First-principles data

With r2SCAN+rVV10, we obtain for a surface Al atom (bonded to F and 3 O; 1.6 Å below the adsorbate-free surface's top heavy atom) beside intact adsorbed HF on amorphous Al2O3 with 7.2 F per nm² (coverage 0.90 per nm²) (remark: one small patch, and a learned potential made the glass; the surface is metastable, as it has a lower form; at best metastable, as a reacted form is lower; a bond of the surface opens) a bond length Al-F of 1.65 Å, a shortest bond length Al-O of 1.76 Å and a longest bond length Al-O of 1.85 Å. With r2SCAN+rVV10, we obtain for a surface Al atom (bonded to F and 3 N; 1.7 Å below the adsorbate-free surface's top heavy atom; one of 2 alike) beside intact adsorbed HfCl4 on AlN(0001) with 75% F coverage relative to the top-layer Al sites (adsorbed at a surface density of 1.00 × 10¹⁴ per cm²) (remark: the slab has an unscreened polarization field; a bond of the surface opens) a bond length Al-F of 1.65 Å, a shortest bond length Al-N of 1.91 Å and a longest bond length Al-N of 1.92 Å.